GaN, Mn–Mg defect pair (MnGa–MgGa), charge 0, spin 3/2, about Cs symmetry, nucleus: Ga with 4 N at 1.94 to 1.95 Å, 3.22 Å from the atom with the most spin, mean of 2 alike by DD-PBE0 on HSE06 geometries → C_Q(⁶⁹Ga) 5.00 MHz, net unpaired spin inside the atomic Voronoi polyhedron 0.013 electrons
beta-Ga2O3, S replacing O (SO), charge +1, spin 1/2, on the O site with 3 Ga at a mean 1.91 Å, about C1 symmetry, nucleus: Ga with 5 O at 1.92 to 2.12 Å and 1 S at 2.32 Å, 2.32 Å from the atom with the most spin by PBEsol on HSE06 geometries (remark: this charge is never the stable one; the sign means little, as η is near 1) → C_Q(⁶⁹Ga) 8.76 MHz